First-principles data

With binary-encounter-Bethe (BEB) theory on Hartree-Fock orbitals with an ωB97M-V threshold, we obtain for gaseous RhF (name: rhodium monofluoride) (remark: not checked against measurements; Hartree-Fock's electronic state may differ from DFT's) a peak total electron-impact ionization cross section of 6.71 Å² and an electron energy at the peak of the ionization cross section of 92 eV.
Calculations on gaseous GaCl(NEtMe) (name: chloro(ethylmethylamido)gallium) with binary-encounter-Bethe (BEB) theory on Hartree-Fock orbitals with an ωB97M-V threshold (remark: not checked against measurements) yield a peak total electron-impact ionization cross section of 16.1 Å² and an electron energy at the peak of the ionization cross section of 74 eV.
Calculations on gaseous PtOF (name: fluorooxoplatinum) with binary-encounter-Bethe (BEB) theory on Hartree-Fock orbitals with an ωB97M-V threshold (remark: not checked against measurements; its ionization threshold is unsure; Hartree-Fock's electronic state may differ from DFT's; a ground state's spin is unsure) yield a peak total electron-impact ionization cross section of 7.24 Å² and an electron energy at the peak of the ionization cross section of 98 eV.
With binary-encounter-Bethe (BEB) theory on Hartree-Fock orbitals with an ωB97M-V threshold, we obtain for gaseous GeH2Br (name: bromogermyl radical) (remark: not checked against measurements) a peak total electron-impact ionization cross section of 8.47 Å² and an electron energy at the peak of the ionization cross section of 58 eV.
Calculations on gaseous Ni(CO)2(py) (name: dicarbonyl(pyridine)nickel) with binary-encounter-Bethe (BEB) theory on Hartree-Fock orbitals with an ωB97M-V threshold (remark: not checked against measurements; its ionization threshold is unsure; Hartree-Fock's electronic state may differ from DFT's) yield a peak total electron-impact ionization cross section of 19.5 Å² and an electron energy at the peak of the ionization cross section of 94 eV.
Calculations on gaseous Ga(OH)3 (name: trihydroxogallium) with binary-encounter-Bethe (BEB) theory on Hartree-Fock orbitals with an ωB97M-V threshold (remark: not checked against measurements) yield a peak total electron-impact ionization cross section of 7.93 Å² and an electron energy at the peak of the ionization cross section of 98 eV.
Calculations on gaseous GeH2Ph (name: dihydrido(phenyl)germanium) with binary-encounter-Bethe (BEB) theory on Hartree-Fock orbitals with an ωB97M-V threshold (remark: not checked against measurements) yield a peak total electron-impact ionization cross section of 16.6 Å² and an electron energy at the peak of the ionization cross section of 69 eV.
With binary-encounter-Bethe (BEB) theory on Hartree-Fock orbitals with an ωB97M-V threshold, we obtain for gaseous Rh(EtCp)(CO) (name: carbonyl(ethylcyclopentadienyl)rhodium) (remark: not checked against measurements; Hartree-Fock's electronic state may differ from DFT's; a ground state's spin is unsure) a peak total electron-impact ionization cross section of 24.0 Å² and an electron energy at the peak of the ionization cross section of 78 eV.